Simulation summary

| formula | symmetry | method | result |
|---|---|---|---|
| Mn3WO6 | R3 | r2SCAN | net magnetic moment μ 0.00 μB/atom |
| ZnPtTe2 | P4_2/mmc | r²SCAN+rVV10 | density ρ 7.91 g/cm3; formation energy with respect to competing phases 186 meV/atom; cohesive energy (E_coh) 3.51 eV atom⁻¹ |
| KAgSe | P4/nmm | vdW-DF-cx | net magnetic moment μ 0.00 μB/atom |
| Ta2NbS6 | P6_3/mcm | r²SCAN+rVV10 | E_f -1.22 eV atom⁻¹ |
| CsGaSiS4 | I222 | PBE | net magnetic moment μ 0.00 μB/atom |
| Li2La2Co15 | R-3m | PBE | mean atomic volume 13.3 Å³/atom |
| MnSnO3 | R3c | r2SCAN | E_f -1.86 eV atom⁻¹ |
| Fr2HfI6 | Fm-3m | r²SCAN+rVV10 | density ρ 5.82 g/cm3; formation energy with respect to competing phases -75 meV/atom |